DFT results

CdZnTe2 (100) [zincblende (110)]/InGaO3 (10-12) interface | r2SCAN+rVV10 | work per unit area to separate the interface into two free surfaces: 0.730 J/m2 | shortest film–substrate distance: 1.91 Å | interfacial dipole energy: -0.760 eV
molybdenum (100)/bismuth orthosilicate (100) interface | r2SCAN+rVV10 (remark: this method failed a lab check: work of separation) | work per unit area to separate the interface into two free surfaces: 2.27 J/m2
silver (100)/MgMoN2 (10-12) interface, lattice match 2 | r2SCAN+rVV10 (remark: this method failed a lab check: work of separation) | work per unit area to separate the interface into two free surfaces: 1.51 J/m2
BaMoO3 (100)/gold (100) interface, lattice match 2 | r2SCAN+rVV10 | work per unit area to separate the interface into two free surfaces: 1.46 J/m2 | shortest film–substrate distance: 3.55 Å | interfacial contact potential: -4.29 eV
I4/m Nb4N5(100) on Fm-3m Cu(111), fit 3 | r2SCAN+rVV10 | work per unit area to separate the interface into two free surfaces: 2.05 J/m2 | shortest film–substrate distance: 1.93 Å | interfacial contact potential: -1.78 eV
Ni3Sn4 (001)/erbium arsenide (100) interface | r2SCAN+rVV10 | work per unit area to separate the interface into two free surfaces: 1.23 J/m2 | shortest film–substrate distance: 2.42 Å | interfacial contact potential: 0.335 eV
cuprous chromite (1-102)/barium hydride chloride (001) interface | r2SCAN+rVV10 | work per unit area to separate the interface into two free surfaces: 0.540 J/m2 | shortest film–substrate distance: 2.46 Å | interfacial dipole energy: 0.111 eV
magnesium fluoride (110)/potassium chloride (100) interface | r2SCAN+rVV10 | work per unit area to separate the interface into two free surfaces: 0.335 J/m2 | shortest film–substrate distance: 2.81 Å | interfacial dipole energy: 0.691 eV